Relaxed structures from a DFT study of Ge on Al's site at the threading screw (c-type) dislocation in AlN (P63mc)

They can include metastable forms and reference structures, such as a clean host or a free molecule. Learned potentials proposed many of the starting structures, and made any amorphous part.

The defect in the dipole's cell (Al335GeN336, charge +1), relaxed in r2SCAN:
672
Lattice="17.0646 -18.8737 2.4891 20.2065 18.8737 -2.4891 0 0 9.9566" pbc="T T T"
N 26.645 11.682 -1.417
N 17.381 11.669 -1.333
N 15.852 14.322 -1.32
N 20.462 11.69 -1.207
N 23.555 11.692 -1.236
N 18.917 14.402 -1.102
N 22.011 14.402 -1.051
Al 14.231 9.884 -1.025
Al 26.671 9.882 -0.872
Al 15.801 7.22 -0.826
Al 17.355 9.879 -0.767
Al 15.804 12.531 -0.827
N 20.457 17.108 -0.798
Al 25.117 7.191 -0.742
Al 20.456 9.885 -0.654
Al 23.562 9.888 -0.69
Al 25.121 12.579 -0.676
Al 17.346 4.503 -0.557
Al 18.901 7.188 -0.648
Al 22.009 7.189 -0.619
Al 18.905 12.58 -0.625
Al 22.012 12.583 -0.575
Al 20.452 4.497 -0.464
Al 23.572 4.494 -0.513
Al 17.351 15.266 -0.516
Al 20.46 15.276 -0.391
Al 18.9 1.81 -0.23
Al 22.013 1.81 -0.217
N 4.913 4.509 -0.111
N 31.178 1.856 0.007
Al 23.517 -0.878 0.117
Al 1.802 0.887 0.087
Al 4.899 0.886 0.087
Al 35.959 0.884 0.137
N 7.979 4.618 0.092
Al 14.115 -0.921 0.196
Al 7.94 0.929 0.247
N 9.334 2.077 0.17
N 32.829 4.515 0.218
Al 26.574 -0.922 0.302
Al 32.763 0.933 0.271
N 9.597 7.209 0.399
Al 15.765 -3.579 0.492
Al 25.074 -3.601 0.53
Al 6.454 3.598 0.477
N 11.155 9.894 0.542
N 11.066 -4.501 0.599
N 11.159 4.506 0.584
N 29.795 -4.499 0.673
Al 11.063 1.501 0.67
N 29.708 4.497 0.693
Al 12.664 -3.527 0.822
Al 29.718 -1.504 0.766
Al 7.978 6.35 0.804
N 12.709 7.206 0.757
Al 26.598 -6.35 0.893
Al 31.312 3.533 0.912
Al 9.447 3.774 0.878
N 28.188 7.189 0.886
N 14.259 9.9 0.877
Al 28.081 -3.782 0.954
N 12.873 1.963 1.034
N 26.634 9.876 1.028
N 7.979 -4.485 1.054
N 31.519 -1.959 1.128
N 26.623 4.481 1.134
N 14.281 4.555 1.094
N 15.817 7.211 1.075
N 17.363 9.899 1.132
N 15.808 12.6 1.069
Al 11.131 -6.283 1.178
N 9.563 -1.734 1.22
Al 11.117 6.304 1.164
N 25.084 7.184 1.155
N 20.452 9.893 1.246
N 23.543 9.894 1.21
N 25.092 12.596 1.226
Al 9.573 -8.988 1.321
Al 29.744 -6.304 1.27
N 4.903 -4.476 1.345
N 28.199 1.719 1.303
N 17.346 4.474 1.343
Al 29.78 6.283 1.288
N 18.902 7.182 1.253
N 21.996 7.182 1.282
Al 12.672 8.996 1.315
N 18.908 12.605 1.274
N 22 12.601 1.325
N 20.443 4.472 1.437
N 23.545 4.473 1.39
N 17.355 15.31 1.375
Al 9.565 -3.616 1.509
N 6.43 -1.773 1.525
Al 28.222 8.983 1.469
Al 14.225 11.685 1.472
N 20.453 15.303 1.507
Al 8.017 -6.298 1.551
Al 31.347 -3.685 1.64
N 34.42 -1.749 1.632
N 15.768 1.749 1.577
N 25.073 1.771 1.586
Al 28.209 3.614 1.587
Al 12.703 3.682 1.555
Al 14.235 6.344 1.572
Al 26.663 6.299 1.643
Al 15.788 9.004 1.619
N 3.353 -1.769 1.666
N 18.879 1.769 1.67
N 21.985 1.771 1.684
Al 25.106 8.984 1.72
Al 17.344 11.685 1.746
Al 26.654 11.652 1.666
Al 15.777 14.381 1.738
Al 17.334 6.296 1.812
Al 18.895 8.987 1.798
Al 22.002 8.988 1.835
Al 23.557 11.683 1.842
Al 6.471 -3.608 1.914
Al 15.77 3.606 1.912
Al 20.444 6.293 1.913
Al 23.554 6.295 1.865
Al 20.45 11.684 1.869
N 17.3 -0.929 1.99
N 20.42 -0.922 1.983
N 23.52 -0.926 2.021
N 1.795 0.927 1.987
N 4.9 0.932 1.992
N 35.944 0.933 2.032
Al 25.108 3.613 1.97
Al 18.892 14.38 1.974
Al 22.006 14.377 2.026
Al 3.362 -3.599 2.074
N 14.093 -0.976 2.116
N 7.946 0.943 2.111
Al 18.881 3.602 2.075
Al 21.992 3.604 2.094
Al 7.884 -0.884 2.221
N 26.562 -0.937 2.17
Al 32.807 -0.939 2.247
Al 10.67 -0.713 2.202
Al 14.133 0.947 2.185
N 32.738 0.978 2.188
N 18.865 -14.375 2.329
N 18.87 -3.61 2.259
N 21.983 -3.61 2.281
Al 4.896 -0.909 2.333
Al 29.328 0.714 2.282
Al 17.311 0.911 2.335
Al 26.533 0.889 2.265
Al 20.449 17.069 2.273
N 15.742 -14.373 2.423
N 20.428 -6.293 2.439
N 15.751 -3.617 2.388
N 25.093 -3.616 2.439
Al 1.806 -0.907 2.374
Al 35.97 -0.906 2.376
Al 20.423 0.912 2.371
Al 23.518 0.916 2.364
N 10.976 1.004 2.434
N 6.472 3.624 2.383
N 17.313 -11.687 2.512
N 20.425 -11.678 2.482
N 18.872 -8.988 2.518
N 17.317 -6.298 2.491
N 23.542 -6.3 2.539
N 29.599 -1.01 2.528
N 23.521 -11.645 2.602
N 15.765 -9 2.631
N 21.979 -8.976 2.552
N 14.199 -11.674 2.693
N 25.098 -8.994 2.734
N 14.206 -6.338 2.69
N 12.636 -3.681 2.727
Al 15.736 -1.767 2.726
Al 18.861 -1.781 2.664
Al 21.962 -1.782 2.683
Al 3.353 1.784 2.672
N 9.552 3.701 2.738
N 8.024 6.33 2.704
N 26.643 -6.325 2.793
N 28.176 -3.704 2.813
Al 25.036 -1.783 2.784
Al 6.435 1.788 2.771
Al 34.392 1.773 2.787
N 31.281 3.677 2.816
Al 17.317 -15.292 2.874
Al 20.421 -15.293 2.852
N 12.64 -8.991 2.886
Al 20.42 -4.479 2.914
Al 14.211 -15.29 3.046
Al 18.875 -12.596 3.031
N 11.073 -11.679 2.999
Al 17.323 -4.478 2.966
Al 23.519 -4.486 3.001
Al 9.491 1.855 3.042
Al 4.907 4.487 2.964
Al 15.773 -12.593 3.134
Al 21.969 -12.586 3.077
Al 17.331 -9.897 3.143
Al 20.424 -9.887 3.106
Al 18.877 -7.184 3.07
Al 21.97 -7.179 3.098
N 11.083 -6.302 3.079
Al 28.091 -1.861 3.063
N 11.158 6.283 3.064
Al 23.511 -9.872 3.222
N 9.533 -8.99 3.219
Al 15.788 -7.203 3.193
N 29.78 -6.279 3.17
Al 14.239 -4.537 3.175
Al 7.975 4.526 3.224
N 29.733 6.297 3.19
N 12.709 8.978 3.216
Al 14.229 -9.887 3.325
Al 25.064 -7.202 3.28
Al 26.594 -4.528 3.293
Al 12.723 -1.958 3.314
Al 32.892 4.538 3.256
Al 12.671 -12.579 3.382
N 9.423 -3.723 3.379
Al 31.373 1.958 3.401
N 28.191 8.989 3.369
N 14.26 11.685 3.369
Al 26.631 -9.878 3.473
Al 12.678 -7.2 3.477
N 7.956 -6.329 3.451
N 31.305 -3.53 3.537
N 12.67 3.526 3.453
N 28.065 3.712 3.46
N 14.25 6.276 3.467
N 26.608 6.327 3.545
Al 9.564 7.194 3.47
N 15.808 8.982 3.517
Al 11.122 -9.894 3.625
Al 28.184 -7.19 3.583
N 25.082 8.994 3.62
Al 11.123 9.889 3.622
N 17.366 11.684 3.641
N 26.635 11.67 3.566
N 15.826 14.393 3.62
Al 11.099 -4.512 3.665
Al 11.073 4.5 3.682
N 17.349 6.271 3.71
N 18.906 8.977 3.697
N 21.999 8.983 3.736
N 23.55 11.698 3.742
Al 9.566 -7.207 3.837
Al 29.706 -4.502 3.763
N 6.428 -3.575 3.824
N 10.963 -1.37 3.797
N 15.787 3.564 3.803
Al 29.745 4.511 3.757
N 20.446 6.274 3.813
N 23.537 6.276 3.767
Al 12.662 7.192 3.846
N 20.458 11.691 3.771
N 29.602 1.357 3.888
N 25.076 3.568 3.883
N 18.912 14.397 3.877
N 22.012 14.404 3.927
N 3.34 -3.571 3.973
N 18.886 3.574 3.973
N 21.983 3.574 3.993
Al 28.215 7.206 3.955
Al 14.225 9.886 3.955
N 7.903 -0.865 4.068
N 14.124 0.867 4.099
N 26.527 0.852 4.148
Al 14.197 4.488 4.147
Al 26.662 9.879 4.11
Al 15.79 12.574 4.128
Al 7.967 -4.593 4.17
Al 9.286 -2.054 4.202
N 4.881 -0.875 4.233
N 32.796 -0.862 4.164
N 17.308 0.877 4.228
Al 26.61 4.595 4.25
Al 15.776 7.192 4.151
Al 25.091 7.22 4.239
Al 17.34 9.882 4.206
N 20.475 17.105 4.174
Al 31.173 -1.772 4.314
N 1.794 -0.877 4.272
N 35.956 -0.873 4.268
N 20.423 0.881 4.27
N 23.51 0.88 4.266
Al 12.456 1.766 4.254
Al 27.935 2.054 4.283
Al 18.885 7.188 4.328
Al 20.448 9.886 4.323
Al 23.553 9.897 4.289
Al 25.119 12.583 4.303
Al 4.903 -4.502 4.423
Al 17.312 4.495 4.418
Al 21.994 7.195 4.36
Al 18.9 12.577 4.353
Al 22.009 12.585 4.403
Al 20.43 4.5 4.514
Al 23.536 4.506 4.467
Al 17.351 15.261 4.46
N 15.804 -1.823 4.622
N 18.891 -1.81 4.564
N 22.002 -1.809 4.584
N 3.379 1.811 4.572
Al 15.704 1.804 4.597
Al 20.463 15.274 4.584
Al 6.433 -1.807 4.662
N 25.118 -1.8 4.708
Al 34.373 -1.805 4.653
N 6.518 1.811 4.673
Al 18.856 1.809 4.741
Al 25.037 1.826 4.724
N 34.446 1.828 4.683
N 17.31 -15.259 4.773
N 20.424 -15.26 4.753
N 20.441 -4.496 4.815
Al 3.349 -1.807 4.75
Al 21.963 1.816 4.767
N 14.191 -15.255 4.941
N 18.876 -12.577 4.931
N 17.331 -4.506 4.865
N 23.56 -4.495 4.906
N 28.198 -1.87 4.933
N 9.7 1.859 4.899
N 4.938 4.5 4.867
N 15.759 -12.574 5.034
N 21.985 -12.568 4.978
N 17.328 -9.895 5.043
N 20.435 -9.881 5.007
N 18.883 -7.193 4.97
N 21.994 -7.184 4.999
N 23.541 -9.873 5.121
N 15.787 -7.226 5.091
N 14.265 -4.614 5.071
N 12.912 -2.074 5.147
Al 17.343 -0.881 5.063
Al 20.432 -0.881 5.061
Al 23.517 -0.859 5.113
Al 1.823 0.887 5.065
Al 4.936 0.883 5.076
Al 35.999 0.887 5.102
N 8.057 4.518 5.114
Al 17.312 -17.088 5.177
N 14.209 -9.877 5.224
N 25.105 -7.201 5.178
N 26.669 -4.522 5.187
Al 14.304 -0.926 5.223
Ge 26.702 -0.905 5.22
Al 8.129 0.924 5.176
N 31.552 2.07 5.235
N 32.909 4.617 5.152
N 12.649 -12.538 5.273
Al 18.884 -3.578 5.339
Al 32.958 0.931 5.297
Al 18.874 -14.393 5.407
N 26.668 -9.883 5.372
N 12.648 -7.206 5.379
Al 21.983 -3.579 5.36
N 9.61 7.198 5.367
Al 15.772 -14.392 5.502
N 11.089 -9.889 5.525
N 28.232 -7.196 5.482
Al 20.43 -6.277 5.518
Al 15.789 -3.594 5.454
Al 25.086 -3.606 5.536
Al 6.478 3.581 5.472
N 11.156 9.887 5.521
Al 17.332 -11.695 5.59
Al 20.425 -11.687 5.56
Al 18.882 -8.986 5.595
Al 21.974 -8.976 5.633
Al 17.338 -6.286 5.565
Al 23.531 -6.283 5.62
N 11.087 -4.502 5.564
Al 11.183 -1.497 5.648
N 11.179 4.503 5.575
Al 23.512 -11.67 5.69
Al 15.795 -9.001 5.711
N 9.537 -7.2 5.738
N 29.788 -4.486 5.656
Al 29.824 1.509 5.74
N 29.729 4.498 5.657
N 12.705 7.193 5.743
Al 14.235 -11.672 5.765
Al 25.078 -8.99 5.813
Al 14.266 -6.348 5.783
Al 9.58 3.529 5.8
Al 8.018 6.295 5.775
Al 26.633 -6.305 5.866
Al 12.797 -3.771 5.857
Al 28.175 -3.553 5.877
Al 31.448 3.775 5.941
N 28.187 7.206 5.856
N 14.26 9.883 5.853
Al 12.678 -8.994 5.964
N 9.374 -1.959 6.015
N 14.268 4.486 6.03
N 15.811 7.188 6.047
N 26.644 9.9 6.01
N 15.845 12.542 6.029
Al 11.124 -11.679 6.084
Al 11.129 -6.301 6.144
N 7.966 -4.55 6.075
N 28.006 1.963 6.09
N 25.079 7.21 6.139
N 17.37 9.874 6.105
N 31.28 -1.729 6.244
N 12.683 1.737 6.195
N 26.609 4.554 6.154
Al 11.114 6.284 6.154
N 18.904 7.176 6.229
N 20.456 9.891 6.225
N 23.545 9.904 6.19
N 25.105 12.608 6.202
Al 9.574 -8.99 6.296
Al 29.733 -6.281 6.255
N 4.902 -4.469 6.323
N 17.346 4.476 6.321
Al 29.779 6.304 6.254
N 21.996 7.184 6.261
Al 12.674 8.985 6.293
N 18.918 12.595 6.254
N 22.008 12.604 6.303
N 20.447 4.472 6.415
N 23.542 4.475 6.366
Al 28.229 8.998 6.448
Al 14.24 11.666 6.438
N 17.384 15.297 6.369
Al 9.543 -3.678 6.536
N 15.816 1.776 6.501
Al 12.681 3.618 6.484
Al 14.23 6.299 6.526
N 20.472 15.303 6.483
Al 8.011 -6.339 6.553
Al 31.303 -3.612 6.559
N 34.463 -1.777 6.557
N 6.479 -1.744 6.558
N 18.896 1.771 6.642
N 25.103 1.762 6.611
Al 28.187 3.688 6.619
Al 26.658 6.347 6.646
Al 15.788 8.986 6.591
Al 26.678 11.688 6.644
N 3.37 -1.765 6.651
N 22 1.769 6.668
Al 25.11 9.006 6.703
Al 17.365 11.651 6.723
Al 15.852 14.276 6.731
Al 17.336 6.294 6.789
Al 23.556 6.3 6.844
Al 18.902 8.977 6.776
Al 22.007 8.99 6.814
Al 20.462 11.68 6.849
Al 23.568 11.692 6.82
Al 6.476 -3.602 6.893
Al 15.776 3.61 6.89
Al 20.447 6.291 6.892
N 17.345 -0.928 6.968
N 20.447 -0.922 6.961
N 23.561 -0.923 7.002
N 1.821 0.927 6.966
N 4.944 0.934 6.971
N 35.986 0.932 7.008
Al 25.11 3.621 6.956
Al 18.921 14.369 6.954
Al 22.024 14.379 7.004
N 17.33 -17.059 7.077
Al 3.366 -3.597 7.056
N 14.3 -0.939 7.088
N 26.722 -0.916 7.12
N 8.153 0.98 7.096
Al 18.887 3.603 7.05
Al 21.998 3.603 7.076
N 18.886 -3.61 7.239
Al 8.113 -0.943 7.165
Al 11.572 0.72 7.176
Al 14.36 0.888 7.196
N 32.938 0.938 7.164
Al 26.735 0.994 7.23
N 18.882 -14.374 7.307
N 21.999 -3.61 7.258
Al 4.934 -0.906 7.316
Al 33.04 -0.88 7.28
Al 36.009 -0.908 7.348
Al 30.291 -0.672 7.306
Al 17.349 0.913 7.31
Al 20.485 17.067 7.259
N 15.769 -14.363 7.402
N 20.437 -6.296 7.418
N 15.774 -3.62 7.36
N 25.115 -3.607 7.422
N 11.272 -0.997 7.409
Al 1.825 -0.907 7.352
Al 20.442 0.912 7.35
Al 23.554 0.92 7.357
N 6.493 3.62 7.367
N 17.325 -11.682 7.491
N 20.437 -11.681 7.461
N 18.88 -8.989 7.496
N 21.99 -8.984 7.532
N 17.328 -6.3 7.466
N 23.551 -6.296 7.519
N 29.9 1.026 7.514
N 23.547 -11.675 7.586
N 15.775 -8.989 7.611
Al 18.889 -1.781 7.648
Al 3.379 1.784 7.646
N 14.224 -11.642 7.665
N 25.104 -8.999 7.71
N 14.223 -6.324 7.683
N 12.694 -3.696 7.716
Al 15.809 -1.784 7.748
Al 21.988 -1.781 7.664
Al 6.506 1.77 7.706
N 9.609 3.683 7.706
N 8.037 6.339 7.667
Al 20.437 -15.294 7.83
N 26.659 -6.33 7.757
N 28.227 -3.666 7.779
Al 25.094 -1.764 7.763
Al 34.462 1.791 7.807
N 31.343 3.705 7.801
Al 17.334 -15.291 7.852
N 12.645 -8.981 7.864
Al 17.337 -4.484 7.941
Al 20.433 -4.48 7.893
Al 4.918 4.479 7.946
Al 14.237 -15.271 8.006
Al 18.884 -12.595 8.009
N 11.087 -11.665 7.987
Al 18.884 -7.186 8.048
N 11.088 -6.276 8.045
Al 23.532 -4.48 7.988
Al 12.753 -1.85 8.02
Al 15.785 -12.583 8.109
Al 21.981 -12.595 8.059
Al 17.338 -9.893 8.123
Al 20.431 -9.89 8.085
Al 21.979 -7.182 8.077
Al 31.402 1.873 8.107
N 11.162 6.303 8.055
Al 23.524 -9.889 8.198
N 9.538 -8.97 8.197
Al 15.799 -7.197 8.18
N 29.782 -6.297 8.157
Al 14.269 -4.521 8.202
Al 26.622 -4.534 8.231
Al 8.004 4.538 8.153
N 29.738 6.279 8.154
N 12.712 8.987 8.193
Al 14.241 -9.867 8.305
Al 25.074 -7.204 8.251
Al 9.52 1.96 8.293
Al 32.923 4.53 8.284
N 28.196 8.978 8.348
N 14.27 11.674 8.34
Al 12.712 -12.523 8.368
Al 26.634 -9.89 8.449
N 7.997 -6.27 8.448
N 31.452 -3.718 8.431
N 9.576 -3.521 8.433
Al 28.21 -1.965 8.392
N 12.824 3.725 8.355
N 14.291 6.33 8.427
Al 12.681 -7.188 8.45
N 28.224 3.518 8.516
N 26.65 6.272 8.541
Al 9.566 7.197 8.453
N 15.822 8.995 8.492
Al 11.125 -9.877 8.606
Al 28.187 -7.197 8.567
Al 11.145 4.512 8.641
N 25.096 8.979 8.6
Al 11.122 9.883 8.599
Al 11.172 -4.495 8.662
Al 29.785 -4.518 8.732
N 17.364 6.278 8.692
N 23.552 6.267 8.743
N 18.917 8.974 8.678
N 22.006 8.979 8.714
Al 9.584 -7.186 8.828
N 6.46 -3.56 8.784
N 11.283 1.375 8.774
N 15.82 3.577 8.8
N 25.11 3.559 8.846
Al 29.818 4.501 8.756
N 20.458 6.271 8.792
Al 12.679 7.205 8.813
N 29.941 -1.364 8.871
Al 28.233 7.191 8.945
N 3.362 -3.57 8.954
N 14.344 0.869 9.044
N 18.91 3.573 8.95
N 22.008 3.572 8.974
Al 8.049 -4.484 9.128
N 8.121 -0.862 9.08
N 32.985 -0.872 9.12
N 26.772 0.853 9.142
Al 14.279 4.594 9.146
Al 9.786 -1.763 9.238
N 4.939 -0.873 9.208
N 36.008 -0.874 9.246
N 17.368 0.879 9.209
N 20.459 0.881 9.249
N 23.579 0.878 9.248
Al 12.959 2.056 9.179
Al 26.694 4.488 9.208
Al 31.618 -2.066 9.274
N 1.824 -0.877 9.251
Al 28.454 1.756 9.3
Al 4.934 -4.49 9.399
N 18.867 -1.807 9.548
N 3.35 1.813 9.545
Al 6.54 -1.799 9.578
N 15.729 -1.808 9.649
N 21.983 -1.809 9.561
N 6.44 1.827 9.602
Al 15.814 1.81 9.638
Al 25.177 1.802 9.634
N 20.437 -15.26 9.729
Al 3.388 -1.804 9.721
N 25.078 -1.818 9.651
Al 34.472 -1.813 9.695
N 34.366 1.811 9.707
N 17.323 -15.259 9.753
N 17.307 -4.497 9.844
N 20.428 -4.495 9.793
N 14.212 -15.251 9.911
N 18.878 -12.574 9.909
N 18.873 -7.189 9.95
N 23.542 -4.504 9.886
N 12.546 -1.856 9.877
N 15.764 -12.568 10.01
N 21.989 -12.575 9.958
N 17.321 -9.885 10.022
N 20.431 -9.882 9.985
N 21.984 -7.187 9.976
Al 20.421 -0.881 10.04
N 23.536 -9.88 10.095
N 15.763 -7.196 10.076
N 25.085 -7.227 10.15
N 26.61 -4.611 10.125
N 14.187 -4.515 10.093
Al 17.308 -0.879 10.052
Al 17.337 -17.088 10.159
N 14.207 -9.871 10.205
N 27.979 -2.069 10.213
N 12.665 -12.545 10.267
N 12.634 -7.196 10.348
Al 18.87 -3.576 10.316
Al 21.973 -3.579 10.337
Al 18.883 -14.392 10.385
N 26.665 -9.885 10.351
Al 15.784 -14.385 10.477
Al 20.428 -11.688 10.538
N 11.089 -9.887 10.503
N 28.224 -7.202 10.47
Al 17.327 -6.277 10.548
Al 20.424 -6.276 10.496
Al 17.333 -11.689 10.569
Al 18.878 -8.982 10.574
Al 21.971 -8.979 10.608
Al 23.522 -6.289 10.594
Al 23.516 -11.674 10.659
Al 15.786 -8.983 10.691
N 9.54 -7.193 10.725
Al 14.243 -11.667 10.753
Al 25.068 -9.004 10.79
Al 14.226 -6.293 10.755
Al 12.675 -8.983 10.942
Al 11.126 -11.68 11.057
N 17.299 -17.062 12.06
